{"formula": "Si(100)-(2×1), with one Cl on each dimer atom", "case": "etch step Cl2(g) → Cl (held as an anion, near the surface but with no covalent bond to it) + Cl (on the site's own Si and its neighbour Si), with the surface's Si-Si (the named bond) parted (the first reaction of Cl2 near the Si-Si dimer bond of (*Si)2(*SiCl)SiCl), 1.18 nm² cell", "xc": "RPBE//r2SCAN+rVV10", "remark": "not checked against measurements", "adsorption energy before reaction (negative if bound) [eV]": 0.12, "reaction energy (from the separated reactants to the product) [eV]": 0.79}